Simulation summary

FeTiSn(PO4)3 [R3c, rhombohedral] by r2SCAN+U → atomic volume 13.3 Å3/atom